Simulation summary

According to PBEsol, PbBe7S5Se3 [P3m1] (remark: doubtful: differences from other cells or methods may come from unequal k-meshes, smearings or other settings) has a lowest optical phonon at the zone centre (negative if imaginary) of -34.94 cm⁻¹. When LaAsO4 (P21/c) is measured, the formation enthalpy is -1556.9 kJ/mol (298 K). At the HSE06 level, lanthanum arsenate [I41/a, no. 88] shows an energy of formation of -2.49 eV/atom. According to r2SCAN, TaFeNiAl [F-43m] (on the lattice of TaFeIrAl) (remark: without LO-TO splitting) has a top optical phonon of 280 cm-1. At the r²SCANh level, Mg3ZnO4 [P-6m2] (+1% uniaxial strain along [11-20]) shows a computed smallest direct gap of 4.199 eV. According to r2SCAN, As3 In7 N1 P3 [R3m, no. 160] has a volume of 25.4 Å³/atom. At the HISS level, Ir2CuAl4 [R-3m] (+2.25% shear strain between [1-100] and [11-20]) shows a density of states within about 0.2 eV of the Fermi level of 0.153 states/eV per atom, an energy relative to the unstrained cell of 2.293 meV/atom and a shear stress of 2.196 GPa. At the HSE03+SOC level, CaLaAuCu [P3m1] shows a computed band gap of 0.00 eV. At the r2SCAN level, ScAlPAs [P3m1] shows a lowest optical phonon at the zone centre (negative if imaginary) of 36.96 cm⁻¹, a mean electronic relative permittivity of 8.203 and a long-wavelength refractive index (mean over directions) of 2.864.